{"formula": "Ba2CuAuP2", "sg": "#187", "xc": "r2SCAN+rVV10", "worst-axis resistivity scaling figure of merit ρ_0 × λ [×10⁻¹⁶ Ω m²]": 182}
{"formula": "Zr2MnGa", "sg": "#123", "xc": "DFT (r2SCAN)", "unsigned quadrupole coupling constant (QCC) of Mn [MHz]": 10.3, "highest ν_NQR(Mn) [MHz]": 3.10, "electric field gradient (EFG) V_zz at gallium nuclei [×10²¹ V/m²]": -7.06, "Ga-site field-gradient asymmetry parameter": 0.00, "unsigned quadrupole coupling constant (QCC) of Ga [MHz]": 29.2, "highest ν_NQR(Ga) [MHz]": 14.6}